Sc₄GeAsTe₂ (P2/m, no. 10); WC; density of states within about 0.4 eV of the Fermi level: 0.362 states/eV per atom
SrMg₂In₉ (P4/mmm, no. 123), neutral antisite Sr on the Mg sublattice, 24-atom cell, μ_i = μ_i(pure element); SevenNet-l3i5 (machine-learned potential); defect formation energy: -1.09 eV
Nb3W (R-3m), (0001) surface, 4.6 Å film; DFT (PBEsol); surface energy: 2.94 J/m²
diindium pentatelluride(II), nanosheet, thickness 1 layer; rVV10; hole mass (harmonic mean over directions): 0.915 m_e
NiCu3Al3 (R3m); SevenNet-0 (machine-learned potential); elastic constant C44: 40.16 GPa; Poisson's ratio (Hill average): 0.364; longitudinal speed of sound in a polycrystal: 5.073 km/s; transverse speed of sound in a polycrystal: 2.347 km/s; elastic Debye temperature: 332.9 K
CdZn₃STe₃ (Pmm2, no. 25); r2SCAN meta-GGA; calculated widest gap near the Fermi level: 1.041 eV; calculated gap between filled and empty levels: 1.041 eV
copper indium sulfide (Pna2₁, no. 33), (010) facet, 15.5 Å thick; r2SCAN+D3(BJ); electron affinity: 4.38 eV [experimental value: CuInS2 (chalcopyrite, I-42d): electron affinity = 4.04 eV]
TiAu₂Zn₂ (Cmcm, no. 63), (001) facet, 6.5 Å thick; BEEF-vdW; density of states within about 0.2 eV of the Fermi level: 0.798 states/eV per atom
Li₂CrF₆ (P4₂/mnm, no. 136), neutral Cr vacancy, 36-atom cell, μ_i = μ_i(pure element); DFT (PBEsol) (remark: doubtful: the cell, or its vacuum, may be too small for this result); defect formation energy: 14.16 eV
Sr₂Ag₆In (P3̄m1, no. 164); PET-MAD-S 1.6 (machine-learned potential); energy of formation: -0.22 eV per atom
HfPdCu (I4mm, no. 107), (110) facet, 9.5 Å thick; r2SCAN+SOC; density of states within about 0.2 eV of the Fermi level: 0.455 states/eV per atom
In₂Ga₃PSb₄ (R3m, no. 160), (112̄0) facet, 8.7 Å thick; HSE06 hybrid DFT; calculated smallest direct gap: 1.429 eV
SrCaNi4Sn2 (P-6m2); r2SCAN meta-GGA; density of states within about 0.4 eV of the Fermi level: 0.599 states/eV per atom
HfTaVC₂ (R3m, no. 160), substitutional B on the C site (next to 3 Ta and 3 V), 1/14 substitution; PET-MAD-S 1.6 (machine-learned potential); substitution energy: 0.25 eV
KLaGeS₄ (P2₁, no. 4), neutral Ge vacancy, periodic cell with 28 atoms; HSE06 hybrid DFT; calculated widest gap near the Fermi level: 2.599 eV; calculated gap between filled and empty levels: 2.599 eV [experimental value: undoped KLaGeS4 (monoclinic, P21): band gap = 3.4 eV]
vacancy-ordered double perovskite rubidium hafnium chloride (Fm3̄m, no. 225); HSE06 hybrid DFT; calculated widest gap near the Fermi level: 5.479 eV; calculated gap between filled and empty levels: 5.479 eV